DFT results

* the reaction Zr(CH3O)(CH3)* → Zr(CH3)* + CH3O* on Si-terminated ZrSi2(021) (axes c < a < b): RPBE//rev-vdW-DF2 (remark: this method puts whole depositions too far uphill) reaction energy (each species adsorbed separately) 0.17 eV
* Si$_{0.5}$Ge$_{0.5}$(001)-(2×1) at the Si in-plane lattice parameter (ε = −2.0%), otherwise clean, reaction SiH2Cl* → SiH2* + Cl* (decomposition of an adsorbed fragment; the group's Cl moves to a surface Si atom that is three or more bonds from its site, and its Si atom bonds to a surface Si atom that is two bonds from its site) at the two atoms of one dimer (Si-SiH2Cl and Si-Cl), slab model with a 2.36 nm² lateral cell: HSE06-D3(BJ)//r2SCAN+rVV10 (remark: not checked against measurements; a state with two lone dangling bonds may have a lower, spin-polarized form; one random arrangement of the alloy; the reference surface relaxed to a lower form) reaction energy -0.45 eV
* surface reaction SiH$_3$CH$_3$(ad) → SiH$_2$CH$_3$(ad) + H(ad) on the Si termination of C54-TiSi$_2$(111) in the presence of 17.6 preadsorbed Ti atoms per nm², slab area 1.36 × 10⁻¹⁴ cm² per cell: r2SCAN+rVV10//rev-vdW-DF2 (remark: not checked against measurements; the program warned about an electronic state; an adsorbed state may be short-lived; it may split as it lands; may include the slab's own magnetism) reaction energy (each species adsorbed separately) -0.80 eV
* reaction Hf(HN(CH3)2)(N(CH3)2)2(NH2)(Cp)* → Hf(N(CH3)2)2(NH2)(Cp)* + HN(CH3)2* on Hf/N-terminated HfN(100): r2SCAN+rVV10//rev-vdW-DF2 (remark: this method puts whole depositions too far uphill) reaction energy (each species adsorbed separately) -1.01 eV
* bond-breaking step HCOOH* → CHOH* + oxygen adatom on molybdenum (110) with a preadsorbed CH$_2$CHCHCH$_2$ density of 1.8 nm⁻², slab area 1.12 × 10⁻¹⁴ cm² per cell: rev-vdW-DF2 (remark: not checked against measurements; the layer has a lower arrangement that the search missed) reaction energy (each species adsorbed separately) -1.22 eV
* glassy GeSe$_2$, reaction Ge-Se + HCl → Ge-Cl + H-Se of one molecule with one Ge-Se bond, for one 2.4 Å Ge–Se bond selected for low product energy, attacked Ge coordinated by 4 Se, leaving Se by 2 Ge, Ge–Se–Ge angle 79°: r2SCAN on r2SCAN+rVV10 geometries (remark: the same calculation in r2SCAN+rVV10 missed its lab check on reaction energies; a learned potential made the glass) reaction energy (from the free gas and the empty glass, negative if favourable) -0.09 eV
* reaction Ru(acac)2(CO)2* → Ru(CH3C(O)CHC(CH2)O)(acac)(CO)2* + H* on Ru(10-15), acac: acetylacetonate: RPBE//rev-vdW-DF2 (remark: this method puts whole depositions too far uphill) reaction energy (each species adsorbed separately) -0.82 eV
* H$_2$O(a) + O(a) → 2 OH(a) step at the iridium (100) surface: RPBE//rev-vdW-DF2 (remark: not checked against measurements) reaction energy (each species adsorbed separately) -0.35 eV
* bromine loss from adsorbed MoOBr$_2$ (MoOBr$_2$* → MoOBr* + Br*) on the Mo/Si-terminated (110) slab of tetragonal MoSi$_2$: optB88-vdW//rev-vdW-DF2 (remark: this method puts whole depositions too far uphill) reaction energy (each species adsorbed separately) 0.19 eV
* reaction H2* → 2 H* on Si-terminated CoSi2(111) precovered with 10.8 H per nm², slab area 1.12 × 10⁻¹⁴ cm² per cell: rev-vdW-DF2 (remark: not checked against measurements) reaction energy (each species adsorbed separately) -0.51 eV
* O$_2$_ads → 2 O_ads on Rh(111) (CO precoverage = 9.9 nm⁻²), slab area 1.01 × 10⁻¹⁴ cm² per cell: RPBE//rev-vdW-DF2 (remark: not checked against measurements) reaction energy (each species adsorbed separately) -2.23 eV
* AlH(CH$_3$)I* → AlH(CH$_3$)* + I* on Al/Cu-terminated η2-CuAl(001) (axes b < c < a): rev-vdW-DF2 (remark: this method puts whole depositions too far uphill) reaction energy (each species adsorbed separately) -0.08 eV